| Compound | Space group | Case | Theory | Result |
|---|---|---|---|---|
| β-Ga2O3 | C2/m, no. 12 | Fe-In pair (Fe_Ga–In_Ga), q = 0, S = 5/2, 6-fold and 6-fold coordinated Ga sites with mean O–Ga distances of 2.00 and 2.00 Å, approximate C1 symmetry | PBEsol on HSE06 geometries | total net spin on iron atoms 4.05 electrons; total net spin on gallium atoms 0.06 electrons; total net spin on indium atoms 0.01 electrons; total net spin on oxygen atoms 0.88 electrons |
| hexagonal GaN | - | Fe-Ge pair (Fe_Ga–Ge_Ga), q = +1, S = 5/2, approximate Cs symmetry | hybrid DFT (HSE06) | total net spin on iron atoms 4.14 electrons; total net spin on gallium atoms 0.10 electrons; total net spin on germanium atoms 0.01 electrons; total net spin on nitrogen atoms 0.76 electrons |